Calculated properties

the gas-phase dissociation Mo(NtBu)F → Mo(NtBu) + F / ωB97M-V//ωB97X-D3(BJ) (remark: not checked against measurements; a ground state's spin is unsure) / dissociation energy at 0 K 6.19 eV
the gas-phase dissociation CoMe(CO)2 → Co(CO)2 + CH3 / PBE0-D3(BJ)//ωB97X-D3(BJ) (remark: not checked against measurements; the double hybrid and the other functionals disagree) / dissociation energy at 0 K 1.93 eV